Computed values

| compound | case | theory | shortest H_ads–W_surf bond distance [Å] | largest change in carbon-hydrogen bond length on adsorption [Å] | maximum change in C–C bond length upon adsorption [Å] |
|---|---|---|---|---|---|
| C2H6 on the bare tungsten (110) surface | non-dissociative adsorption, θ = 0.88 nm⁻² | r²SCAN+rVV10 | 2.41 | 0.018 | -0.008 |